Calculated properties

amorphous In-Ga-Zn oxide (In:Ga:Zn = 5:1:3), random O atom, defect-free | r2SCAN with a full core hole (remark: such values missed their lab check; a learned potential made the glass) | centroid of the O K-edge absorption (over 528 to 548 eV, with 1 eV broadening, calibrated to ZnO's measured peak, mean over 48 sites): 538.43 eV | centroid of the O K-edge absorption (over 528 to 548 eV, with 1 eV broadening, calibrated to ZnO's measured peak, lowest of 48 sites): 537.93 eV | centroid of the O K-edge absorption (over 528 to 548 eV, with 1 eV broadening, calibrated to ZnO's measured peak, highest of 48 sites): 538.90 eV | scatter (1σ) of the centroid of the O K-edge absorption (over 48 sites): 0.24 eV | centroid of the O K-edge absorption (over 528 to 548 eV, with 1 eV broadening, calibrated to ZnO's measured peak, mean over the 6 sites where it's bonded to 2 In and 1 Ga): 538.51 eV
amorphous GaZnO_x (Ga/Zn = 1/2), O atom (of those within 4 Å) whose 1s level changes most at an O vacancy (charge +2) | r2SCAN with a full core hole (remark: such values missed their lab check; a learned potential made the glass; most sites include a lasting rearrangement of the glass) | centroid of the O K-edge absorption (over 528 to 548 eV, with 1 eV broadening, calibrated to ZnO's measured peak, mean over the 5 sites where it's bonded to 2 Ga and 1 Zn): 538.72 eV | centroid of the O K-edge absorption (over 528 to 548 eV, with 1 eV broadening, calibrated to ZnO's measured peak, mean over the 4 sites where it's bonded to 2 Ga and 2 Zn): 538.67 eV | centroid of the O K-edge absorption (over 528 to 548 eV, with 1 eV broadening, calibrated to ZnO's measured peak, mean over the 6 sites where it's bonded to 1 Ga and 2 Zn): 538.57 eV | centroid of the O K-edge absorption (over 528 to 548 eV, with 1 eV broadening, calibrated to ZnO's measured peak, mean over the 10 sites where it's bonded to 1 Ga and 3 Zn): 538.52 eV | shift of the onset of the O K-edge absorption (relative to the same atom without the defect, mean over 31 sites): -0.08 eV | shift of the onset of the O K-edge absorption (relative to the same atom without the defect, lowest of 31 sites): -1.30 eV
amorphous GaZnO_x (Ga/Zn = 5/1), O atom (of those within 4 Å) whose 1s level changes most at an O vacancy (charge +2) | r2SCAN with half a core hole (remark: such values missed their lab check; a learned potential made the glass; some sites include a lasting rearrangement of the glass) | centroid of the O K-edge absorption (over 528 to 548 eV, with 1 eV broadening, calibrated to ZnO's measured peak, mean over the 20 sites where it's bonded to 3 Ga): 539.08 eV | centroid of the O K-edge absorption (over 528 to 548 eV, with 1 eV broadening, calibrated to ZnO's measured peak, mean over the 5 sites where it's bonded to 3 Ga and 1 Zn): 539.09 eV | shift of the onset of the O K-edge absorption (relative to the same atom without the defect, mean over 35 sites): -0.01 eV | shift of the onset of the O K-edge absorption (relative to the same atom without the defect, lowest of 35 sites): -1.02 eV | shift of the onset of the O K-edge absorption (relative to the same atom without the defect, highest of 35 sites): 0.85 eV | scatter (1σ) of the shift of the onset of the O K-edge absorption (over 35 sites): 0.50 eV